Simulation summary

r2SCAN+D3(BJ)-ATM predicts that a (110) slab of tetragonal ordered Sr₀.₅Ca₀.₅Ag (P4/mmm, tetragonal) (5.3 Å film) has a specific surface energy of 0.7 J m⁻².

DFT-PBEsol gives a (112̄0) slab of trigonal Ga₂SrYZn₂ (P3̄m1, trigonal) (8.9 Å film) a specific surface energy of 1.2 J m⁻².

DFT-PBEsol gives a (010) slab of monoclinic S₃Zr₂ (C2/m, monoclinic) (5.4 Å film) a specific surface energy of 0.8 J m⁻².

EAM (force field) predicts that a (001) slab of tetragonal AlTa₂ (I4₁/amd, tetragonal) (19.4 Å film) has a specific surface energy of 1.1 J m⁻².